Na6AsPSe8 (space group P-4, no. 81), neutral V(Na) (site 1 of 4), pure-element reservoirs, 32-atom supercell by DFT-LDA (remark: doubtful: it includes the strain energy of another functional's geometry) => E_f 2.65 eV
Ga2AlAsSb2 (space group Cm), neutral Ga vacancy (next to 1 As and 3 Sb), 36-atom cell, from the pure elements by DFT (PBE) => E_f 2.20 eV
Be3Cu (space group C2/m, no. 12), neutral V(Be) (site 2 of 3), supercell of 24 atoms, under copper-rich conditions by PET-OMat-S (machine-learned potential) => E_f 0.64 eV
Si4C3Ge (space group Pmm2, no. 25), neutral Ge(Si) (next to 2 C), pure-element reservoirs, 32-atom supercell by PET-OMAD-S (machine-learned potential) (remark: doubtful) => E_f 0.63 eV
HfMoN2 (space group P3m1, no. 156), neutral V(Hf), pure-element reservoirs, 36-atom supercell by PET-OMat-S (machine-learned potential) => E_f -0.03 eV
ThTiB4 (space group Cmmm, no. 65), neutral V(B) (site 1 of 3), pure-element reservoirs, 24-atom supercell by DFT (PBEsol) => E_f 3.11 eV
MoAlB MAB phase, neutral V(Al), pure-element reservoirs, 30-atom supercell by PET-OMat-S (machine-learned potential) => E_f 1.34 eV
Sb4SSe5, neutral S(Se) (site 1 of 3) in a sheet, pure-element reservoirs, 20-atom supercell by PET-OMat-S (machine-learned potential) => E_f 0.02 eV
coesite (SiO2), neutral V(O) (site 5 of 5), supercell of 24 atoms, under oxygen-rich conditions by DFT (PBEsol) => E_f 5.47 eV
W2Mo2Se7Te (space group P3m1, no. 156), neutral V(W) (site 2 of 2), pure-element reservoirs, 36-atom supercell by PET-OMAD-S+D3(BJ) (machine-learned potential) => E_f 4.45 eV
Ba2HfZrO6 (space group P4/mmm, no. 123), neutral V(Zr), pure-element reservoirs, 40-atom supercell by WC (remark: doubtful: it includes the strain energy of another functional's geometry) => E_f 16.54 eV
Cr2O3 (space group R-3c), neutral Cr vacancy, 40-atom cell, O-rich by DFT (PBEsol) => E_f -1.47 eV
ZnSiO3 (space group C2/m), neutral O vacancy (2-fold site), 30-atom cell, from the pure elements by MACE-MPA-0 (machine-learned potential) => E_f 6.43 eV
In3AlO6 (space group R3, no. 146), neutral Al(In) (site 2 of 3), pure-element reservoirs, 40-atom supercell by MACE-MPA-0 (machine-learned potential) => E_f -3.01 eV
TlGaPAs (space group R3m, no. 160), neutral H(i), pure-element reservoirs, 28-atom supercell by DFT (PBEsol) => E_f 1.01 eV
Ni3Sn-type Sc3In, neutral H(i), supercell of 24 atoms, under indium-rich conditions by PET-MAD-S 1.6 (machine-learned potential) => E_f -0.74 eV
HfZr2CN2 (space group P-3m1, no. 164), neutral V(C), pure-element reservoirs, 24-atom supercell by DFT (PBEsol) => E_f 1.66 eV
4H-Ge (space group P63/mmc, no. 194), neutral V(Ge) (site 2 of 2), pure-element reservoirs, 72-atom supercell by Tersoff (force field) => E_f 3.60 eV
In6PAs4Sb (space group Pm), neutral In-on-As antisite (site 1 of 4), 24-atom cell, from the pure elements by DFT (r2SCAN) (remark: doubtful) => E_f 2.04 eV
WMo3SeTe7 (space group P3m1, no. 156), neutral V(Te) (site 1 of 7), pure-element reservoirs, 36-atom supercell by PET-OMat-S (machine-learned potential) (remark: doubtful: it includes the strain energy of another functional's geometry) => E_f 2.06 eV
BC8 Si, neutral Si(i), pure-element reservoirs, 32-atom supercell by MACE-MPA-0 (machine-learned potential) => E_f 1.98 eV
InGa2AlAs4 (space group P3m1, no. 156), neutral V(As) (next to 1 Al and 3 Ga), pure-element reservoirs, 32-atom supercell by PBE+D3(BJ) (remark: doubtful: it includes the strain energy of another functional's geometry) => E_f 3.09 eV
Cs2RbAgF6 (space group Fm-3m, no. 225), neutral Cs(Rb), pure-element reservoirs, 40-atom supercell by DFT (PBEsol) => E_f 0.17 eV
Sc3AlO6 (space group R3, no. 146), neutral V(O) (site 2 of 2), pure-element reservoirs, 40-atom supercell by r²SCAN+D3(BJ) (remark: doubtful: it includes the strain energy of another functional's geometry) => E_f 7.26 eV
MgS (space group P63mc, no. 186), neutral V(Mg) (site 1 of 4), supercell of 48 atoms, under magnesium-rich conditions by MACE-MPA-0+D3(BJ) (machine-learned potential) => E_f 6.05 eV
Al2Se3 (space group Cc, no. 9), neutral He(i), supercell of 30 atoms, under selenium-rich conditions by DFT (PBEsol) => E_f 0.58 eV
CaF2 (space group Fm-3m, no. 225), neutral Cu(i), supercell of 24 atoms, under calcium-rich conditions by optB86b-vdW (remark: doubtful: it includes the strain energy of another functional's geometry) => E_f 5.42 eV
LaAlO3 (space group I4/mcm), neutral Al-on-La antisite, 40-atom cell, from the pure elements by DFT (r2SCAN) (remark: doubtful: it includes the strain energy of another functional's geometry) => E_f 6.33 eV
ZrSiS (space group P4/nmm), neutral S vacancy, 24-atom cell, from the pure elements by DFT (PBE) (remark: doubtful: it includes the strain energy of another functional's geometry) => E_f 3.52 eV
CoSb3 skutterudite, neutral Sb(Co), supercell of 32 atoms, under antimony-rich conditions by DFT (r2SCAN) => E_f 3.22 eV
CdZnO2 (space group P3m1, no. 156), neutral Cd(Zn) (site 2 of 2), pure-element reservoirs, 32-atom supercell by DFT (PBEsol) => E_f 0.89 eV
Nb2CN (space group R-3m, no. 166), neutral C(i), pure-element reservoirs, 28-atom supercell by DFT (PBEsol) => E_f 4.54 eV